DFT results

Within r²SCAN, harmonic, BaLa2PtO5 (P4/mbm) (element: Ba) is found to have a single-axis r.m.s. atomic displacement √⟨u²⟩ of Ba at T = 298 K (r2SCAN meta-GGA) of 0.103 angstrom. ZnAlSbSe (Pmm2) was studied in a calculation of effective masses (r²SCAN on HSE06's structure, without spin-orbit coupling), where its ⟨mh*⟩ equals 0.30 mₑ, its electron DOS mass equals 0.13 mₑ, its electron effective mass in the lightest direction equals 0.13 mₑ, its electron effective mass in the heaviest direction equals 0.15 mₑ, its energy separation to the next conduction band at the CBM equals 0.78 eV and its hole DOS mass equals 0.81 mₑ. CsOH (Pnma) was studied in DFT (r2SCAN), where its density ρ equals 4.47 g/cm³, its decomposition energy ΔEd (compound minus competing phases) equals -166 meV per atom and its cohesive energy Ec equals 3.36 eV per atom. Na2AgAlP2 (Ibam) was studied in DFT (r2SCAN) (remark: without LO-TO splitting), where its maximum zone-center phonon frequency (no LO-TO splitting) equals 408 cm^-1.